When an O atom (of a hydroxyl; neighbours Zn at 2.02 Å (which has 4 O), Zn at 2.12 Å (4 O), In at 2.15 Å (5 O); H at 0.978 Å; 0.98 Å from the defect) at interstitial H (charge +1; as a hydroxyl; nearest metals Zn at 2.3 Å, Zn at 2.4 Å, In at 2.6 Å, Zn at 2.7 Å and Ga at 2.9 Å) in low-density a-InGaZnO4 (ρ = 4.75 g/cm³) is calculated with r2SCAN meta-GGA (remark: not checked against measurements; a learned potential made the glass; without the cell's charged background, about 0.2 eV higher per unit of positive charge; with the core hole its sign may differ), the initial-state O 1s binding-energy shift (relative to its element's mean in the defect-free film) is 1.17 eV and the initial-state O 1s binding-energy shift (relative to the same atom without the defect) is 1.92 eV.